First-principles data

Crystal & Symmetry & System & Method & Remark & Result \\
\hline
ScPd4InGa2 & P4/mmm & - & MACE-MPA-0 (machine-learned potential) & without LO-TO splitting & highest optical phonon frequency at Γ 216 1/cm \\
ordered AlSb0.25P0.75 & No. 4 & keeping the Al4SbAs3 lattice & HSE06 & - & calculated energy gap 1.01 eV \\